| Formula | Symmetry | Case | Theory | Bulk modulus B [GPa] |
|---|---|---|---|---|
| Ti3SbN | Cmcm | - | DFT (r2SCAN) | 152 |
| HoThAsS | P4/mmm | - | DFT (r2SCAN) | 104 |
| Hf2WCoB4 | Immm | - | DFT (PBE) | 216 |
| Co4ScSi2 | No. 136 | without spin polarization | DFT (r2SCAN) | 204 |
| AlCsGe3O8 | No. 2 | - | r2SCAN+rVV10 | 99 |
| Ir2CeB | No. 180 | - | DFT (PBE) | 189 |
| Os3GdB2 | No. 191 | - | DFT (r2SCAN) | 270 |
| GaSc2CaC | No. 123 | - | DFT (r2SCAN) | 81 |